Computed values

Compound	Symmetry	Case	Method	Remark	Result
amorphous oxide of Ga and Zn in the atomic ratio 1:1	-	Ga atom (bonded to 4 O; 3.97 Å from the defect) at an O vacancy holding two H (charge 0; as two H on metals; the missing O was bonded to 2 Ga and 1 Zn; nearest metals Ga at 1.7 Å, Ga at 2.9 Å, Ga at 3.1 Å, Zn at 3.6 Å and Ga at 3.7 Å)	DFT (r2SCAN)	such values missed their lab check; a learned potential made the glass; includes a lasting rearrangement of the glass	C_Q(⁷¹Ga) -11.4 MHz; asymmetry parameter of the nuclear quadrupole interaction 0.88
monoclinic ZrO2	P21/c	Mn on Zr's site, charge -2, spin 5/2, about C1 symmetry, nucleus: O with 2 Zr at 1.98 to 2.01 Å and 1 Mn at 2.24 Å, 2.24 Å from the atom with the most spin	hybrid DFT (HSE06)	-	¹⁷O principal hyperfine coupling constant (smallest in magnitude) -5.23 MHz; principal component of A(¹⁷O) with the second-largest magnitude -5.48 MHz; ¹⁷O A-tensor eigenvalue of largest magnitude -9.25 MHz; A_iso^core(¹⁷O) 0.71 MHz
GaAs	-	pair made of a vacancy on the gallium sublattice and a boron atom occupying a gallium lattice site, charge -1, Cs symmetry, local vibrational mode: the highest of 3, mainly a stretch of As-B	DFT (r2SCAN)	-	harmonic frequency ω 499 cm⁻¹; harmonic vibrational frequency (64-site supercell, single k-point) 503 cm⁻¹; mode wavenumber in the harmonic approximation (defect B as B-10 rather than B-11) 522 cm⁻¹
hafnon (HfSiO4)	-	pair made of an yttrium atom occupying a hafnium lattice site and a titanium atom occupying a hafnium lattice site, charge 0, spin 1/2, about C1 symmetry, nucleus: Ti with 8 O at 1.96 to 2.57 Å, part of the defect, 2.18 Å from the atom with the most spin	hybrid DFT (HSE06)	transition-metal guests' couplings missed their lab check	⁴⁷Ti hyperfine matrix eigenvalue with the smallest absolute value 3.82 MHz; principal value of A(⁴⁷Ti) with the second-largest magnitude 4.00 MHz; ⁴⁷Ti hyperfine matrix eigenvalue with the largest absolute value 4.42 MHz; core contribution to A_iso(⁴⁷Ti) -1.14 MHz
(001)-oriented monoclinic HfO2 after surface hydroxylation (7.6 × 10¹⁴ OH/cm² in bridging sites)	-	surface Hf atom (bonded to 5 O, and to F of the adsorbate; 1.2 Å below the adsorbate-free surface's top heavy atom) beside reacted MoF6 (split into F5MoO (with O from the slab, on Hf) and F (on Hf)), coverage = 0.95/nm2	r2SCAN ΔSCF on r2SCAN+rVV10 geometries	its lab check passed, but had no case like this; other products may be lower; less sure for a transition metal in a compound	hafnium 4f7/2 core-electron binding energy shift (ΔCEBE) from the same level in the substrate 0.63 eV; initial-state contribution to the Hf 4f7/2 core-level shift relative to the substrate peak 0.35 eV; final-state (screening) contribution to the Hf 4f7/2 binding energy shift from the substrate line 0.28 eV
Ge/Ti co-doped orthorhombic Pbcn Hf0.5Zr0.5O2 with 3.12% Ge and 3.12% Ti on the cation sites	-	zero external stress, random alloy modelled by one Hf15Zr15GeTiO64 SQS	DFT (r2SCAN)	not checked against measurements	energy relative to the polar orthorhombic Pca2_1 phase 19.7 meV per formula unit
dmap adsorbed on Ni/Si-terminated NiSi(111) precovered with 10.4 O per nm²	-	1.16 nm² cell, dmap: 1-dimethylamino-2-propoxide	rev-vdW-DF2	the surface itself rearranges; the layer rearranges into a lower form than its reference; the layer has a lower arrangement that the search missed; the search may have missed a lower arrangement of the layer; may include a further rebuilding of the surface	adsorbate-induced work function change -1.13 eV
cubic NiAl	Pm-3m	vacancy-mediated zirconium diffusion, Zr substituting for Ni together with an Ni vacancy as the initial state, whose lowest-energy solute-vacancy complex places Zr on an Al site	PBEsol on r2SCAN geometries	not checked against measurements; an upper bound; activation energies built on it missed their lab check	migration barrier in all three dimensions 2.57 eV; highest saddle-point energy for solute jumps, relative to the most stable solute–vacancy pair 0.94 eV
amorphous In-Ga-Zn-O (In:Ga:Zn = 3:1:2)	-	O atom (of a hydroxyl; neighbours Zn at 1.88 Å (which has 4 O), Zn at 1.97 Å (5 O); H at 0.972 Å; 0.97 Å from the defect) at interstitial H (charge +1; as a hydroxyl; nearest metals Zn at 2.3 Å, Zn at 2.5 Å, Zn at 2.8 Å, Ga at 3.1 Å and Zn at 3.1 Å)	DFT (r2SCAN)	not checked against measurements; a learned potential made the glass; without the cell's charged background, about 0.2 eV higher per unit of positive charge; with the core hole its sign may differ	initial-state chemical shift of the O 1s binding energy from its mean in the defect-free film 0.41 eV; initial-state chemical shift of the O 1s XPS binding energy from the same atom's defect-free value 0.67 eV
CCO adsorbed on Rh(211) precovered with 3.7 CHC per nm²	-	1.07 nm² cell	rev-vdW-DF2	this method missed its lab check on clean surfaces	formation energy referenced to gas-phase CH4, H2O and H2 2.87 eV; shift in adsorption energy vs. the clean surface (positive if weaker) 0.39 eV
aqueous equilibrium [Ce(H2O)8]³⁺ + H2NSO3⁻ ⇌ [Ce(H2NSO3)(H2O)8]²⁺	-	ligand, in any protonation state: sulfamate	r2SCAN-D4/SMD//B3LYP-D4 with 12 explicit outer waters	the same calculation in ωB97M-V/SMD missed its lab check; the method's mean absolute error on like measurements is 2.9 log units; Ce's f orbital was held fixed, which can move it by several kJ/mol	lg K for complex formation at 25 °C 3.1
reaction SiH2(SiH3)-SiH3 + HF (Si-Si cleavage, aqueous, Si cluster model)	-	plus 6 explicit H2O, etchant conc. 1 M, proceeding associatively	ωB97M-V/SMD//B3LYP-D4	this method missed its lab check; the change with temperature is unreliable	maximum Gibbs energy rise from the reactants or any minimum to a later transition state at 80 °C 113.3 kJ/mol; log10 k (Eyring, per bond, k in s⁻¹, 80 °C, 1 M etchant) -3.9
adsorbate-free MgO(100)	-	band of the Mg-N stretch of N bonded to two C and Mg (mixed with the skeletal bend at N bonded to two C and Mg; motion of the slab's own bonds; one mode per cell) at the reacting site after the step SiMe3(NMe2) → SiMe3* + NMe2*, A_cell = 1.4 nm²	HSE06-D3(BJ)	not checked against measurements; the product may have lower forms; less sure, as it couples to atoms that were held	infrared band strength per cell for out-of-plane polarisation 48 km/mol
amorphous In-Ga-Zn-O (In:Ga:Zn = 3:2:1)	-	O atom (bonded to 1 In and 2 Ga at 1.86 to 2.23 Å), pristine, quenched model 4	HSE06 on r2SCAN geometries	such values missed their lab check; a learned potential made the glass; the sign means little, as η is near 1	nuclear quadrupole coupling constant C_Q of ¹⁷O -4.13 MHz
cassiterite (SnO2)	-	pair made of an antimony atom occupying a tin lattice site and a gallium atom occupying a tin lattice site, charge +1, spin 1/2, about Cs symmetry, nucleus: Ga with 6 O at 1.96 to 2.16 Å, part of the defect, 2.16 Å from the atom with the most spin	PBEsol on HSE06 geometries	-	nuclear quadrupole coupling constant (NQCC) of gallium-69 17.6 MHz; ∫(ρ↑ − ρ↓) dV over the atom's Voronoi cell -0.006 electrons
hexagonal MoC	P-6m2	vacancy-mediated tungsten diffusion, Mo-site substitutional–vacancy pair, vacancy also on the Mo site	HSE06 on r2SCAN geometries	not checked against measurements; a hybrid on so coarse a k-mesh is unreliable in a metal; activation energies built on it missed their lab check	activation energy for migration within the (001) plane 3.41 eV; highest saddle-point energy for solute jumps, relative to the most stable solute–vacancy pair 3.41 eV